{"formula": "bare Ru(0001)", "case": "reaction C3H7O* + H2 → iPrOH + H* at a full inhibitor layer of isopropanol (bound by iPrOH → C3H7O* + ½ H2; 3.8 per nm²), 1.57 nm² cell", "xc": "optB88-vdW//r2SCAN+rVV10", "remark": "r2SCAN+rVV10 missed its lab check on layers' densities and losses; a lower path may exist; the adsorbed molecule has a nearly broken bond", "surface reaction barrier starting from the adsorbed state [eV]": 0.53}
{"formula": "TiN(111), with a full layer of O in the places of the next N, and H on one O in three, carrying the product of O-H* + Mo(NMe2)4 → O-Mo(NMe2)3* + HNMe2", "case": "reaction Mo(NMe2)3* + H2 → MoH(NMe2)2* + HNMe2, 0.93 nm² cell", "xc": "rev-vdW-DF2//r2SCAN+rVV10", "remark": "not checked against measurements; the precursor's own reaction is doubtful", "surface reaction barrier starting from the adsorbed state [eV]": 1.68, "energy of the transition state with respect to the separated reactants [eV]": 1.56, "energy of the separated products relative to the separated reactants [eV]": 0.47}
{"formula": "a-Al2O3 (7.2 OH/nm²)", "case": "reaction C7H18NO3Si* + H* → C7H19NO3Si at a full inhibitor layer of (3-aminopropyl)triethoxysilane (bound by APTES + H* → SiC7H18NO2* + C2H6O; 0.9 per nm²), A = 1.11 nm² per cell", "xc": "rev-vdW-DF2//r2SCAN+rVV10", "remark": "r2SCAN+rVV10 missed its lab check on layers' densities and losses; one patch of a glass that a learned potential made; the slab has a lower form", "energy barrier [eV]": 0.73, "highest barrier measured from an on-path minimum [eV]": 0.83, "reaction energy to the adsorbed products [eV]": 0.57, "ΔE_rxn to the separated products [eV]": 2.38, "ΔE_des (gaseous product) [eV]": 1.81}
{"formula": "amorphous TiO2 surface with an OH density of 4.1 nm⁻² and chemisorbed O-Mo(PhEt)(PhEt·H)* formed when Mo(PhEt)2 reacts at O-H* with H transferred to one ethylbenzene ligand", "case": "reaction Mo(PhEt)(PhEt·H)* + H2 → Mo(PhEt·H)(H2)* + PhEt (with the co-reactant's H-H bond parted), A = 1.46 nm² per cell", "xc": "r2SCAN+rVV10", "remark": "not checked against measurements; a higher saddle may lie on the way; a lower path may exist; an unconfirmed saddle; its electronic state is in doubt; one patch of a glass that a learned potential made; the precursor's own reaction is doubtful", "surface reaction barrier starting from the adsorbed state [eV]": 1.17, "energy of the transition state with respect to the separated reactants [eV]": 1.09}
{"formula": "aminated monoclinic HfO2(001), with 3.8 bridging NH2 and 3.8 bridging OH per nm²", "case": "reaction O-H* + Ru(EtCp)2 → O-Ru(EtCp)* + EtCpH (Ru(EtCp)2 = bis(ethylcyclopentadienyl)ruthenium), 1.06 nm² cell", "xc": "HSE06-D3(BJ)//r2SCAN+rVV10", "remark": "r2SCAN+rVV10 missed its lab check on barriers; a higher saddle may lie on the way; crowded by its periodic images; the slab has a lower form", "surface reaction barrier starting from the adsorbed state [eV]": 2.56, "energy of the transition state with respect to the separated reactants [eV]": 1.36}
{"formula": "amorphous SiO2 surface with a Si-CH3 density of 4.1 nm⁻²", "case": "reaction Ru(PhEt)(Et-chd) → Ru(PhEt)* + Et-chd (Ru(PhEt)(Et-chd) = (1-ethyl-1,4-cyclohexadiene)(ethylbenzene)ruthenium), A = 1.45 nm² per cell", "xc": "HSE06-D3(BJ)//r2SCAN+rVV10", "remark": "r2SCAN+rVV10 missed its lab check on barriers; a lower path may exist; from a constrained structure, not a true saddle; may include the release of crowding strain; one patch of a glass that a learned potential made; the slab may have a lower form", "surface reaction barrier starting from the adsorbed state [eV]": 2.81, "energy of the transition state with respect to the separated reactants [eV]": 1.96}
{"formula": "distorted bare cubic TaN(100) surface", "case": "reaction Hf(NMe2)4 → C8H23HfN4* + H* (by C-H scission, on the surface's metal atoms; Hf(NMe2)4 = tetrakis(dimethylamido)hafnium), A = 1.54 nm² per cell", "xc": "optB88-vdW//r2SCAN+rVV10", "remark": "r2SCAN+rVV10 missed its lab check on barriers; a structure isn't fully relaxed; includes a rearrangement of the surface; its electronic state is in doubt; the ideal slab's distortion is peculiar to this cell", "surface reaction barrier starting from the adsorbed state [eV]": 0.79}
{"formula": "amorphous Si3N4 with 4.3 NH2 and 4.3 NH per nm², carrying the product of N-H* + MoO2(acac)2 → N-MoO2(acac)* + Hacac", "case": "reaction MoO2(acac)* + H2 → MoHO2* + Hacac, A = 2.33 nm² per cell", "xc": "optB88-vdW//r2SCAN+rVV10", "remark": "not checked against measurements; its edge-sharing tetrahedra may be unusually reactive; one patch of a glass that a learned potential made; the precursor's own reaction is doubtful; the reference surface relaxed to a lower form; the slab has a lower form", "surface reaction barrier starting from the adsorbed state [eV]": 1.39, "energy of the transition state with respect to the separated reactants [eV]": 1.31, "adsorbed-product state energy with respect to the isolated reactants [eV]": 1.03, "energy of the separated products relative to the separated reactants [eV]": 1.47, "ΔE_des (gaseous product) [eV]": 0.44}
{"formula": "amorphous MoO3 with 4.1 OH per nm² (a model of molybdenum's native oxide), carrying the product of O-H* + Ru(C6H6)(chd) → O-Ru(C6H6)(chd·H)*", "case": "reaction Ru(C6H6)(chd·H)* + H2 → RuH(C6H6)* + chd·H2, A = 1.46 nm² per cell", "xc": "r2SCAN+rVV10", "remark": "not checked against measurements; a lower path may exist; one patch of a glass that a learned potential made; the precursor's own reaction is doubtful", "surface reaction barrier starting from the adsorbed state [eV]": 1.60, "energy of the transition state with respect to the separated reactants [eV]": 1.46}
{"formula": "clean copper (111) surface", "case": "reaction Ta(NtBu)(NMe2)3 → Ta(NtBu)(NMe2)2* + NMe2* (Ta(NtBu)(NMe2)3 = (tert-butylimido)tris(dimethylamido)tantalum), A = 1.48 nm² per cell", "xc": "rev-vdW-DF2//r2SCAN+rVV10", "remark": "r2SCAN+rVV10 missed its lab check on barriers", "surface reaction barrier starting from the adsorbed state [eV]": 0.64, "energy of the transition state with respect to the separated reactants [eV]": -0.77}
{"formula": "Si0.5Ge0.5(100), with OH on each dimer's Si and H on its Ge, on alternate sides of the row", "case": "reaction Ge-H* + Ru(tmm)(CO)3 → Ge-Ru(CO)3(tmm·H)* (Ru(tmm)(CO)3 = tricarbonyl(trimethylenemethane)ruthenium), 1.22 nm² cell", "xc": "HSE06-D3(BJ)//r2SCAN+rVV10", "remark": "r2SCAN+rVV10 missed its lab check on barriers; one random arrangement of the alloy", "surface reaction barrier starting from the adsorbed state [eV]": 1.60, "energy of the transition state with respect to the separated reactants [eV]": 0.93}
{"formula": "Si(100)-(2×1), with one NH2 and one H on each dimer, and every NH2 on the same side of the row", "case": "reaction Ru(tmm)(CO)3 → Ru(tmm)(CO)2* + CO (Ru(tmm)(CO)3 = tricarbonyl(trimethylenemethane)ruthenium), 1.18 nm² cell", "xc": "rev-vdW-DF2//r2SCAN+rVV10", "remark": "r2SCAN+rVV10 missed its lab check on barriers", "surface reaction barrier starting from the adsorbed state [eV]": 1.68, "energy of the transition state with respect to the separated reactants [eV]": 1.21}
{"formula": "Ge(100)-(2×1) with two H per dimer, one on each dimer atom", "case": "reaction MoO2Cl2 → MoO2Cl2* (in which the surface's Ge-Ge bond parts), A = 1.28 nm² per cell", "xc": "rev-vdW-DF2//r2SCAN+rVV10", "remark": "r2SCAN+rVV10 missed its lab check on barriers; its electronic state is in doubt", "surface reaction barrier starting from the adsorbed state [eV]": 1.22, "energy of the transition state with respect to the separated reactants [eV]": 0.84}
{"formula": "clean tungsten (110) surface", "case": "reaction C6H6N* + H2O → aniline + OH* at a full inhibitor layer of aniline (bound by aniline → C6H6N* + ½ H2; 2.7 per nm²), A = 1.48 nm² per cell", "xc": "RPBE//r2SCAN+rVV10", "remark": "r2SCAN+rVV10 missed its lab check on layers' densities and losses", "surface reaction barrier starting from the adsorbed state [eV]": 0.79, "energy of the transition state with respect to the separated reactants [eV]": 0.69, "adsorbed-product state energy with respect to the isolated reactants [eV]": -0.25, "energy of the separated products relative to the separated reactants [eV]": -0.19, "ΔE_des (gaseous product) [eV]": 0.06}
{"formula": "clean cobalt (0001) surface", "case": "reaction [C4H9O3P]H* + MoCl5 → [C4H9O3P]MoCl4* + HCl at a full inhibitor layer of butylphosphonic acid (bound by BuPO3H2 → PC4H10O3* + ½ H2; 5.4 per nm²), A = 1.47 nm² per cell", "xc": "r2SCAN+rVV10", "remark": "not checked against measurements; from a constrained structure, not a true saddle; the adsorbed precursor is ionized, so this holds only at about one per cell", "surface reaction barrier starting from the adsorbed state [eV]": 4.21}
{"formula": "hydroxyl-covered hexagonal La2O3(0001) (OH coverage 10.0 nm⁻²)", "case": "reaction O-H* + RuO4 → O-RuO3(OH)*, A = 1.20 nm² per cell", "xc": "rev-vdW-DF2//r2SCAN+rVV10", "remark": "r2SCAN+rVV10 missed its lab check on barriers; an electron probably moves on adsorption; its electronic state is in doubt; the slab has a lower form; the surface has many forms, and lower ones may exist", "surface reaction barrier starting from the adsorbed state [eV]": 0.50}
{"formula": "amorphous Ta2O5 with 4.7 OH per nm², carrying the product of O-H* + MoO2(acac)2 → O-MoO2(acac)* + Hacac", "case": "reaction MoO2(acac)* + H2 → MoHO2* + Hacac, 1.27 nm² cell", "xc": "rev-vdW-DF2//r2SCAN+rVV10", "remark": "not checked against measurements; one patch of a glass that a learned potential made; the precursor's own reaction is doubtful; the reference surface relaxed to a lower form; the slab has a lower form", "surface reaction barrier starting from the adsorbed state [eV]": 1.34, "energy of the transition state with respect to the separated reactants [eV]": 1.24, "adsorbed-product state energy with respect to the isolated reactants [eV]": 0.16, "energy of the separated products relative to the separated reactants [eV]": 1.56, "ΔE_des (gaseous product) [eV]": 1.40}